Calculated properties

| crystal | space group | system | theory | result | experiment |
|---|---|---|---|---|---|
| ScPd5Be2 | I4/mmm | - | GGA-PBEsol | mass density 9.38 g/cm³; DOS at the Fermi level 0.34 per eV per atom | - |
| SrBe2N2 | I4/mcm | - | r²SCAN+rVV10 | mass density 3.78 g/cm³; ΔE vs. competing phases -121 meV/atom; cohesive energy 5.13 eV/atom | - |
| InCsO2 | P63/mmc | - | r²SCAN | mass density 6.85 g/cm³; ΔE vs. competing phases 43 meV/atom; cohesive energy 3.83 eV/atom | - |
| SnAuLi | P63/mmc | - | r²SCAN | mass density 9.23 g/cm³; ΔE vs. competing phases -1 meV/atom; cohesive energy 3.18 eV/atom; DOS at the Fermi level 0.26 per eV per atom | - |
| LiBiTi2O6 | P1 | - | r²SCAN | mass density 5.32 g/cm³; ΔE vs. competing phases 54 meV/atom; cohesive energy 5.67 eV/atom | - |
| Ba2EuS7 | C2 | - | r²SCAN | mass density 4.14 g/cm³; ΔE vs. competing phases 105 meV/atom; cohesive energy 4.12 eV/atom; DOS at the Fermi level 0.17 per eV per atom | - |
| Pb2SeI2 | R-3m | - | r²SCAN+rVV10 | mass density 6.80 g/cm³; ΔE vs. competing phases 8 meV/atom; cohesive energy 3.06 eV/atom | - |
| caesium hexachloroplumbate(IV) | P-3m1 | - | r²SCAN+rVV10 | mass density 4.12 g/cm³; ΔE vs. competing phases 20 meV/atom; cohesive energy 3.06 eV/atom | - |
| InSb2O6 | P-31m | - | GGA-PBEsol | mass density 6.49 g/cm³; DOS at the Fermi level 0.14 per eV per atom | - |
| PbTl3Se4 | Pm-3m | - | r²SCAN | mass density 8.45 g/cm³; cohesive energy 2.81 eV/atom; DOS at the Fermi level 0.53 per eV per atom | - |
| LiOH | P4/nmm | - | r²SCAN+D4 | mass density 1.54 g/cm³; ΔE vs. competing phases 5 meV/atom | density = 1430 kg/m³ |
| hafnium silicon telluride | P4/nmm | - | r²SCAN | mass density 8.04 g/cm³; ΔE vs. competing phases -9 meV/atom; cohesive energy 5.23 eV/atom; DOS at the Fermi level 0.21 per eV per atom | density = 8.47 g/cm³ (calculated from lattice parameters) |
| Ti2Mo3S10 | P3m1 | - | r²SCAN | mass density 4.03 g/cm³; ΔE vs. competing phases 32 meV/atom; cohesive energy 4.86 eV/atom; DOS at the Fermi level 0.09 per eV per atom | - |
| TaI2ClF6 | C2/c | - | rev-vdW-DF2 | mass density 4.30 g/cm³; ΔE vs. competing phases 66 meV/atom | - |
| SnCaLiN | I4mm | - | r²SCAN | mass density 4.28 g/cm³; ΔE vs. competing phases -4 meV/atom; cohesive energy 3.60 eV/atom; DOS at the Fermi level 0.22 per eV per atom | - |
| TaLaRa2O6 | I4/m | - | r²SCAN | mass density 8.60 g/cm³; ΔE vs. competing phases -46 meV/atom; cohesive energy 6.51 eV/atom | - |
| potassium tantalum oxide | Pm-3m | - | r²SCAN | mass density 7.01 g/cm³; ΔE vs. competing phases -86 meV/atom; cohesive energy 6.39 eV/atom | density = 7.022 g/cm³ (cubic perovskite, calculated from crystal structure) |
| VNb3Lu4O16 | C2 | - | r²SCAN+rVV10 | mass density 7.64 g/cm³; cohesive energy 7.14 eV/atom | - |
| chromium heminitride | P-31m | - | r²SCAN | mass density 6.26 g/cm³; ΔE vs. competing phases 170 meV/atom; cohesive energy 4.33 eV/atom; DOS at the Fermi level 0.34 per eV per atom | density = 6.51 g/cm³ (hexagonal, theoretical), cohesive energy = 4.78 eV per atom (hexagonal, atomization enthalpy at 298 K, thermochemical cycle) |
| ZnKSb | P63/mmc | - | r²SCAN+rVV10 | mass density 4.12 g/cm³; ΔE vs. competing phases -99 meV/atom; cohesive energy 2.30 eV/atom | - |
| VSrO3F | Pnma | - | r²SCAN | mass density 4.22 g/cm³; ΔE vs. competing phases -4 meV/atom; cohesive energy 5.82 eV/atom | - |
| Au2Ra3 | P4/mbm | - | r²SCAN | mass density 8.75 g/cm³; ΔE vs. competing phases 28 meV/atom; cohesive energy 2.82 eV/atom; DOS at the Fermi level 0.39 per eV per atom | - |
| Zr2BCl | P63/mmc | - | GGA-PBEsol | mass density 5.78 g/cm³; DOS at the Fermi level 0.23 per eV per atom | - |
| In2Tl2Te3 | R-3m | spin-restricted | r²SCAN+rVV10 | mass density 6.77 g/cm³; cohesive energy 2.86 eV/atom; DOS at the Fermi level 0.049 per eV per atom | - |
| NbTiN2 | R-3m | - | r²SCAN | mass density 6.94 g/cm³; ΔE vs. competing phases 99 meV/atom; cohesive energy 6.71 eV/atom; DOS at the Fermi level 0.41 per eV per atom | - |
| LuRb3F6 | P21/c | - | r²SCAN | mass density 4.63 g/cm³; cohesive energy 4.73 eV/atom | - |
| potassium aluminum tetrafluoride | P4/mbm | - | r²SCAN | mass density 3.03 g/cm³; ΔE vs. competing phases -4 meV/atom; cohesive energy 4.97 eV/atom | - |
| ZnLuSi | P-6m2 | - | r²SCAN+rVV10 | mass density 8.16 g/cm³; ΔE vs. competing phases 12 meV/atom; cohesive energy 4.33 eV/atom; DOS at the Fermi level 0.33 per eV per atom | - |
| filled skutterudite Fe4CeAs12 | - | - | r²SCAN | mass density 7.42 g/cm³; ΔE vs. competing phases -36 meV/atom; cohesive energy 3.69 eV/atom; DOS at the Fermi level 0.07 per eV per atom | - |
| LiBaP | P63/mmc | - | r²SCAN+rVV10 | mass density 3.82 g/cm³; ΔE vs. competing phases -41 meV/atom; cohesive energy 3.58 eV/atom | - |
| K2NiF4-type dicalcium germanate | I4/mmm | - | r²SCAN | mass density 4.42 g/cm³; ΔE vs. competing phases 99 meV/atom; cohesive energy 5.48 eV/atom | density = 4.42 g/cm³ (K2NiF4 type, 298 K, X-ray density, X-ray powder diffraction) |
| Lu4O5S | P-3m1 | - | rev-vdW-DF2 | mass density 9.59 g/cm³; ΔE vs. competing phases 44 meV/atom | - |